First-principles data

- AuNbPt (001) surface (#63), 11.6 Å film: GGA-PBEsol vacuum work function 4.91 eV
- RhCu3Al6 (P3m1), (11-20) surface, 4.1 Å film: r²SCAN vacuum work function 4.72 eV
- PdCu (R-3m), (10-10) surface, 9.3 Å film: HSE vacuum work function 4.78 eV
- LaRhGe (C2/m), (001) surface, 15.6 Å film: r²SCAN vacuum work function 2.55 eV